Within r²SCAN+U, Ba2CrTaO6 (Fm-3m) is found to have a quadrupole coupling size (Cr) of 0.105 MHz, a highest NQR line (Cr) of 0.053 MHz, a field gradient Vzz (Ta) of -0.061 ×10²¹ V/m², a field gradient's asymmetry (Ta) of 0.00, a quadrupole coupling size (Ta) of 4.68 MHz and a highest NQR line (Ta) of 1.00 MHz.

Within r²SCAN+rVV10, monoclinic Br₆Ge₂LiNa (C2/c) is found to have a hole mass (at 3° from the normal to the bc plane) of 2.0 m_e, a hole mass (along b) of 2.5 m_e and a hole mass (at 3° from c) of 4.9 m_e.

Within r²SCAN, tetragonal InNi₄Si₃Y₂ (P4̄m2) is found to have a formation energy of -0.71 eV per atom.

Within r²SCAN + SOC, orthorhombic HgILi (Cmcm) is found to have a valence spin splitting of 0.00 meV, a valence spin splitting coefficient α of 0.00 eV Å, a conduction spin splitting of 0.00 meV and a conduction spin splitting coefficient α of 0.00 eV Å.

tetragonal CuHfNb (P4/nmm) was studied in r²SCAN, where its resistivity times mean free path along worst axis equals 19.7 ×10⁻¹⁶ Ω m².

Within r²SCAN+rVV10, Rb3PuCl7 (Cm) is found to have a magnetisation of 0.13 T.

hexagonal FeGe₂In₃La₃ (P6̄2m) was studied in r²SCAN, where its plasma frequency equals 1.63 eV, its rms Fermi velocity equals 2.54 ×10⁵ m/s, its resistivity times mean free path equals 48.7 ×10⁻¹⁶ Ω m², its lowest plasma frequency equals 1.49 eV, its highest plasma frequency equals 1.87 eV and its resistivity times mean free path along best axis equals 37.0 ×10⁻¹⁶ Ω m².

rhombohedral Au₄In₃Y (R3̄m) was studied in r²SCAN, where its unscreened plasma energy of free electrons equals 5.69 eV, its least unscreened plasma energy over polarisations equals 5.08 eV, its lowest plasmon equals 11.68 eV, its plasmonic quality −ε1/ε2 at 633 nm equals 0.52, its sunlight absorbed by an opaque piece equals 28 % and its daylight through a 10 nm film equals 19 %.